## zinc-blende SiGe, Sb incorporated on the Si sublattice next to a H interstitial, alloy with ordered site occupancy, spin-only moment 0 μ_B at charge state +2, 1 μ_B at charge state +1, higher-energy metastable configuration at charge state +1
r2SCAN meta-GGA results
remark: one charge is never the lowest (negative U); the pair isn't bound at some charges; such barriers missed their lab check, and real ones can be far lower
activation barrier for capture of an electron at charge +2, Marcus model: 0.74 eV
hole capture barrier E_b (classical, CCD, initial charge state q = +1): 0.23 eV
Marcus barrier for hole capture in charge state +1: 0.25 eV

## gas-phase dissociation AlMe(Me-amd) → AlMe + Me-amd, Me-amd: N,N'-dimethylacetamidinato
B2GP-PLYP-D3(BJ)//ωB97X-D3(BJ) results
remark: not checked against measurements
energy required to break the bond at T = 0 K: 3.51 eV

## reaction Ru(dmbd)(CO)* → Ru(CO)* + dmbd* on Ru(10-11), dmbd: 2,3-dimethylbutadiene
harmonic transition-state theory on RPBE//rev-vdW-DF2 results
remark: close to its periodic image, so may depend on the cell's size; a much lower path may exist; no saddle, and the path may rise further
log₁₀ of the forward rate constant k_f (s⁻¹) at 200 °C: 1.6
log₁₀ of the forward rate constant k_f (s⁻¹) at 300 °C: 3.6
log₁₀ of the forward rate constant k_f (s⁻¹) at 400 °C: 5.0
common logarithm of the rate constant of the back reaction in s⁻¹ per site, at 300 °C and unit coverages: 2.7

## orthorhombic silicon carbodiimide nitride [Aea2, #41], B incorporated on the N sublattice, Wyckoff 8b site, 1-fold coordinated by C, mean neighbour distance 1.21 Å
r2SCAN meta-GGA results
remark: the spin is unsure
local magnetic moment on the B atom in charge state 0, within its PAW sphere: 0.55 μB
local magnetic moment on the B atom in charge state -1, within its PAW sphere: 0.25 μB

## gas-phase reaction [In(OEt)]2 → 2 In(OEt)
a collision-limit estimate on ωB97M(2)//PBE0-D3(BJ) results
remark: not checked against measurements
upper bound on log10(k∞/s⁻¹) at 200 °C: 1.4
upper bound on log10(k∞/s⁻¹) at 300 °C: 4.4
upper bound on log10(k∞/s⁻¹) at 400 °C: 6.5

## C dangling bond with three Si back bonds near the interface of SiO2 on 4H-SiC{0001} polar faces, 0.8 Å into the 4H-SiC from interface 2, the C face, (000-1), of 4H-SiC against SiO2, total charge 0, reaction: C• + H2 → C-H + H
LC-ωPBE results
remark: one path at one site in one model; the H2 is bound to the site; the released atom ends up bonded, not free; the same calculation in HSE06 missed its lab check
energy of reaction (final minus initial state): -1.13 eV

## the reaction N2H4* + Cl* → NH2NH* + HCl* on Mo/N-terminated β-Mo2N(001)
harmonic transition-state theory on r2SCAN+rVV10//rev-vdW-DF2 results
remark: the same calculation in rev-vdW-DF2 missed its lab check on barriers; a lower minimum lies just before the saddle; no saddle, and the path may rise further
base-10 logarithm of the per-site forward rate constant in s⁻¹ at 200 °C and unit coverages: -1.6
base-10 logarithm of the per-site forward rate constant in s⁻¹ at 300 °C and unit coverages: 1.2
base-10 logarithm of the per-site forward rate constant in s⁻¹ at 400 °C and unit coverages: 3.1

## monoclinic hafnia, Ta interstitial, total magnetization (μB): 1 for q = +4, 0 for q = +3
HISS results
remark: the spin is unsure; an unsure charge correction; such values missed their lab check
vertical transition energy for radiative electron capture, initial charge state +4: 2.05 eV
vertical photoionization energy for electron emission from charge state +3: 3.71 eV

## Mn at the Σ = 9 (114)[1-10] symmetric tilt grain boundary in fcc Cu, substitutional at Cu site, 3.69 solute atoms/nm²
r2SCAN + Landauer transport results
remark: this method missed its lab check on pure metals' clean boundaries; a lower structure may exist; what a magnetic solute adds depends strongly on the functional; may not be converged
RA_doped − RA_clean: 0.088 fΩ m²
ASR (area-specific resistance): 0.206 fΩ m²
mean probability of electron backscattering at the interface: 18.9 %
conductance per area from the Landauer formula: 0.9189 ×10¹⁵ S/m²

## borosilicate glass (BSG) with 4 B atoms per 15 Si atoms (Si30B8O72 cell), reaction B-O + HF → B-F + H-O of one molecule with one B-O bond, at one 1.36 Å bond picked as typical, with the attacked B bonded to 3 O, and the leaving O to 1 B and 1 Si at an angle of 125° to the bond, before the molecule comes
r2SCAN+rVV10 results
remark: the glass is a bond-switching model
attacked-B Bader charge: 2.42 e
partial charge (Bader) on the leaving O: -1.61 e

## gaseous AlMe3(NMe3), name: trimethyl(trimethylamine)aluminium
r2SCAN-D4//ωB97X-D3(BJ) results
remark: not checked against measurements
VIE: 8.37 eV
adiabatic IE: 7.58 eV

## thiophene adsorbed on hydroxylated anatase TiO2(001), with 4.7 terminal OH per nm², intact molecule, surface coverage 0.78 nm^-2
r2SCAN+rVV10 results
remark: the real surface's reconstruction is left out
shortest O-H···S hydrogen bond length, from surface H to acceptor S: 2.41 Å

## cubic indium(III) oxide, As incorporated on the In sublattice, In(S6) site, q = +2, without phonon-carrier scattering, n_def = 1e20 cm⁻³
r2SCAN + T-matrix and Boltzmann transport results
remark: this method missed its lab check on dopants that give free carriers; the defect's scattering is probably a little low
k_L (T = 300 K, boundary scattering length 20 nm): 3.52 W/(m K)
k_L (T = 300 K, boundary scattering length 100 nm): 5.85 W/(m K)
k_L (T = 300 K, boundary scattering length 1000 nm): 9.87 W/(m K)

## H-terminated Si(110) (one H per top Si atom) with 4.8 H per nm² additionally adsorbed, 1.25 nm² slab cell
rev-vdW-DF2//r2SCAN+rVV10 results
remark: a rebuilt layer, which a real surface needn't reach; r2SCAN+rVV10 missed its lab check on level shifts
vacuum level shift relative to the unmodified surface, referenced to the electrostatic potential deep in the slab: 0.05 eV

## SnO2 (P42/mnm) with Si on 3.12% of the Sn sites (8.6×10²⁰ cm⁻³), periodic array of neutral dopants, at the undoped r2SCAN lattice, no spin-orbit coupling
LAK on r2SCAN geometries results
remark: not checked against measurements
change in VBM energy due to doping, with the host atom cores as reference: 0.129 eV
remaining spectral weight at the top of the valence band: 80 %
percentage contribution of silicon to the valence band maximum (VBM): 0.0 %
CBM shift upon doping, with host-core alignment: -0.046 eV
spectral weight retained by the conduction band edge: 100 %
fraction of the conduction band edge state on silicon: 1.1 %

## isolated neutral Zn–As atom pair, most stable electronic state found, E = 0 for the dissociated atoms
scalar-relativistic PBE0 results
remark: not checked against measurements
interaction potential at an internuclear distance of 0.6 Å: 866.4 eV
interaction potential at an internuclear distance of 0.7 Å: 506.5 eV
interaction potential at an internuclear distance of 0.8 Å: 296.2 eV
interaction potential at an internuclear distance of 0.9 Å: 171.4 eV
interaction potential at an internuclear distance of 1 Å: 102.7 eV
interaction potential at an internuclear distance of 1.1 Å: 63.89 eV

## α-aluminum oxide, H interstitial, q = +1, point group C1
PBEsol at r2SCAN's lattice results
hydrogen–oxygen bond distance in the defect center: 1.025 Å
H...O separation between the hydrogen of the defect and the closest acceptor it points towards: 1.657 Å

## V_O defect in the interface region of a-HfO2 on a-Al2O3, z = 0.5 Å into a-HfO2 (z = 0 at interface 2), bonding neighbors: 1 Al, 3 Hf
HSE06 hybrid DFT results
remark: one site in one model; this method missed its lab check
isotropic hyperfine coupling constant A_iso of the 177Hf nucleus with the most spin density, charge state -1: 15.8 MHz

## amorphous multicomponent oxide with In, Ga and Zn cations in a mole ratio of 2:1:2, Zn atom (bonded to 4 O at 1.91 to 2.02 Å), non-defective cell, melt-quench realization 2
LAK on r2SCAN geometries results
remark: such values missed their lab check; a learned potential made the glass
⁶⁷Zn quadrupolar coupling constant C_Q: 26.3 MHz

## gas-phase dissociative ionization e⁻ + ZnEt(SiMe3) → Zn(SiMe3)⁺ + C2H5 + 2 e⁻
B2GP-PLYP-D3(BJ)//ωB97X-D3(BJ) results
remark: not checked against measurements
thermochemical reaction threshold ΔE(0 K): 8.49 eV

## gas-phase reaction MoCp2H2 + NH3 → MoCpH2(NH2) + CpH
transition-state theory on PBE0-D3(BJ) results
remark: not checked against measurements; the saddle lies below the separated products; a ground state's spin is unsure; the barrier from the reactants' complex may be much higher
log10(k_obs/s⁻¹) under pseudo-first-order conditions, 100 Pa co-reactant, 200 °C: -19.4
log10(k_obs/s⁻¹) under pseudo-first-order conditions, 100 Pa co-reactant, 300 °C: -15.5
log10(k_obs/s⁻¹) under pseudo-first-order conditions, 100 Pa co-reactant, 400 °C: -12.8

## an O vacancy with added 2 H near the interface of amorphous Al2O3 on amorphous InGaZn4O7, 5.2 Å into the amorphous Al2O3 from interface 1
HSE06 hybrid DFT results
remark: one site in one model; a metastable level; this method missed its lab check
E_t − E_v (+1/0), a-InGaZn4O7: 0.46 eV

## α-quartz SiO2(0001) with 9.7 OH per nm², all in geminal Si(OH)2 pairs, etch step (*O)2SiF(OH) + HF(g) + H2O(g) → (*O)SiF2(OH) + *OH + H2O(g) (HF breaking the Si-O back bond, with H2O as the proton's relay), 1.44 nm² slab cell
ωB97M-V//r2SCAN+rVV10 with a CCSD(T) cluster correction results
remark: r2SCAN+rVV10 missed its lab check on barriers; a higher saddle may lie on the way; the saddle covers only a later part of the step
activation energy from the adsorbed state: 1.45 eV
E_TS − E_separated reactants: 0.55 eV

## a-In-Zn-O (cation ratio In:Zn = 1:3), Zn atom (neighbours O at 1.92, 1.95 and 1.98 Å; H at 1.63 Å; nearest metal Zn at 2.82 Å; 1.63 Å from the defect) at an O vacancy holding two H (charge +1; as two H on metals; the missing O was bonded to 1 In and 3 Zn; nearest metals Zn at 1.9 Å, Zn at 2.1 Å, Zn at 2.2 Å, In at 2.4 Å and Zn at 3.0 Å)
LAK on r2SCAN geometries results
remark: a learned potential made the glass; the structure isn't a minimum in HSE06; the isotropic part lacks core polarization; this form is never the stable one in HSE06
isotropic HFCC of ⁶⁷Zn: 24.8 MHz
principal ⁶⁷Zn hyperfine coupling constant of smallest magnitude: 17.8 MHz
⁶⁷Zn hyperfine principal value (intermediate in magnitude): 21.9 MHz
principal ⁶⁷Zn HFCC (largest in magnitude): 34.6 MHz

## protolytic elimination of HCl from IrCl(CO)3 + N2H4 to form Ir(NH2NH)(CO)3 in the gas phase
CCSD(T)//ωB97X-D3(BJ) results
remark: the same calculation in ωB97M-V missed its lab check on transition metals' reaction enthalpies
enthalpy of reaction at 298 K: 75.9 kJ mol⁻¹

## hexagonal germania, Ge monovacancy, charge state -4
r2SCAN meta-GGA results
Bader charge on a single O atom at 2.4 Å from the defect centre: -1.24 e
Bader charge on a single O atom at 2.5 Å from the defect centre: -1.23 e
Bader charge on a single O atom at 3.0 Å from the defect centre: -1.24 e
Bader charge on a single O atom at 3.1 Å from the defect centre: -1.23 e
Bader charge on a single Ge atom at 3.3 Å from the defect centre: 2.42 e
Bader charge on a single Ge atom at 3.4 Å from the defect centre: 2.42 e

## gas-phase dissociation YMe3⁺ → YMe2⁺ + CH3
ωB97M-V//ωB97X-D3(BJ) results
remark: not checked against measurements
0 K dissociation energy: 0.73 eV

## layered hexagonal (held flat) GaN with Y on 33.3% of the cation sites, clamped to the wurtzite phase's (0001) plane at -1% biaxial strain, one quasi-random Ga32Y16N48 cell
DFT (PBEsol) results
remark: the same calculation in HSE06 missed its lab check
theoretical band gap E_g (counting any defect levels): 1.47 eV

## InGaZnO4 in a low-density amorphous state at 5.53 g/cm³, O atom (bonded to 2 Ga and 1 Zn; 3.09 Å from the defect) at an O vacancy holding one H (charge -1; as H on metal; the missing O was bonded to 1 In, 1 Ga and 2 Zn; nearest metals Ga at 1.9 Å, Zn at 2.0 Å, In at 2.2 Å, Zn at 2.7 Å and Ga at 3.5 Å)
r2SCAN meta-GGA results
remark: such values missed their lab check; a learned potential made the glass; it may ionize in a larger cell; metals trap two of the electrons, and in HSE06 such forms are almost never as stable as charge +1
¹⁷O C_Q: 5.06 MHz
asymmetry parameter η of the electric field gradient tensor: 0.62

## gas-phase reaction Mo(N(CH3)2)4 → Mo(N(CH3)2)3 + N(CH3)2
rev-vdW-DF2//PBE0-D3(BJ) results
remark: not checked against measurements
reaction enthalpy at 298 K: 312.4 kJ mol⁻¹

## junction of two bcc Mo(110) electrodes separated by C at 3.6 atoms per nm², lower layer first, close-packed rows parallel
r2SCAN meta-GGA results
remark: this method missed its lab check; an idealized interface
separation energy per unit area at the weakest plane: 5.44 J m-2

## aqueous [WO(O2)2(OH)2]²⁻, distorted pentagonal bipyramidal, singlet, ligand bound by 4 O; ligand, in any protonation state: peroxide
B3LYP-D4/C-PCM with no outer waters results
highest harmonic vibrational frequency: 3821 1/cm